DFT results

According to PBEsol ΔSCF on r²SCAN+rVV10 geometries, an N atom (in a molecule with no bond to the surface; bonded to 2 C and Zr; accepting an H bond from O; one of 4 alike) of intact adsorbed Zr(NEtMe)4 on amorphous SiO2 with 4.1 OH per nm² (coverage 0.69 per nm²) (remark: not checked against measurements; one small patch, and a learned potential made the glass; the surface is metastable, as it has a lower form; at best metastable, as a reacted form is lower) has a N 1s core-level shift with respect to N bound to 2 C and Zr in gaseous Zr(NEtMe)4 of 0.72 eV.